Calculated properties

Crystal  Symmetry  Case  Functional  Remark  Result
ScRu3Sn2  P-3m1  (10-10) surface, 11.7 Å film  BEEF-vdW  -  work function 4.18 eV
Ti6PdBi  #200  neutral bismuth vacancy defect (Vac_Bi), 32-atom simulation cell  MS-PBEl  -  density of states within about 0.4 eV of the Fermi level 1.195 states/eV per atom
LaPd4Sn6  I-42m  (001) surface, 10.0 Å film  r²SCAN  -  surface energy 0.56 J/m²
Sc4SiPS2  -  (100)-oriented slab, thickness t ≈ 10 Å  SOGGA  doubtful  density of states within about 0.2 eV of the Fermi level 0.282 states/eV per atom
(100)-oriented MnFe2Ni3 surface  #129  7.0 Å thin film  LDA  doubtful: it includes the strain energy of another functional's geometry  surface energy 3.26 J/m²
Ti3NbNiCu3  #25  -  SevenNet-0 (machine-learned potential)  -  bulk modulus 165 GPa
Mg3MnO4  Cmmm  neutral Mg vacancy (site 2 of 2), 32-atom cell, from the pure elements  GGA-PBEsol  -  formation energy 3.12 eV
Ni3CuAl6  #156  zinc replacing copper (Zn_Cu), site fraction 1/4  HSE12s  -  density of states within about 0.4 eV of the Fermi level 0.172 states/eV per atom
BaAu3Si  #146  neutral silicon vacancy defect (Vac_Si), 35-atom simulation cell  GGA-PBEsol  -  density of states within about 0.4 eV of the Fermi level 0.326 states/eV per atom
Zr3GaC  #63  -  HISS  -  volume 17.6 Å³ per atom
RhNi2Te6  P-31m  (11-20) surface, 13.4 Å film  GGA-PBEsol  -  density of states within about 0.2 eV of the Fermi level 0.456 states/eV per atom
Mn3Fe2Co2  R3m  (11-20) surface, 3.6 Å film  GGA-PBEsol  doubtful  mean distance to the nearest neighbour 2.341 Å; distance between the film's outermost nuclei 2.738 Å; shortest distance between two atoms 2.245 Å
BaHfAs2O8  #12  chlorine replacing oxygen (Cl_O) (site 2 of 3), site fraction 1/24  OFR2  -  calculated widest gap near the Fermi level 1.974 eV; calculated gap between filled and empty levels 0.748 eV
(100)-oriented KAuO2 surface  #63  6.5 Å thin film  WC  -  ionization energy 3.67 eV
(110)-oriented Fr2NbBr6 surface  #225  11.4 Å thin film  r2SCAN+SOC  -  surface energy 0.11 J/m²
(110)-oriented W3MoCr2 surface  #123  4.3 Å thin film  LDA  doubtful: it includes the strain energy of another functional's geometry  surface energy 3.32 J/m²
(100)-oriented La3B4 surface  #71  7.9 Å thin film  GGA-PBEsol  -  surface energy 1.72 J/m²
(001)-oriented TaPt8 surface  #139  5.9 Å thin film  SG4  -  density of states within about 0.2 eV of the Fermi level 0.950 states/eV per atom
Pb2CdI6  P-31m  -  HSE06+D3  -  calculated band gap 3.17 eV
Cs2BaThS4  #10  arsenic replacing sulfur (As_S) (next to 1 Th), 12.5% As-doped  r2SCANh  doubtful  calculated widest gap near the Fermi level 1.145 eV
(100)-oriented CaZn3Ga surface  #107  8.3 Å thin film  r2SCAN+rVV10  doubtful: it includes the strain energy of another functional's geometry  surface energy 1.17 J/m²
Pd6Zn2B  -  (111)-oriented slab, roughly 9 angstroms thick, using the ordered phase's crystallographic axes, outermost palladium atoms replaced by platinum  HSE12s  -  calculated band gap 0.00 eV
(100)-oriented Mn2FeCo surface  #139  3.4 Å thin film  GGA-PBEsol  -  surface energy 3.30 J/m²
(010)-oriented Mn2ZrWO8 surface  #65  7.0 Å thin film  r²SCAN  not the ground state  electron affinity 5.60 eV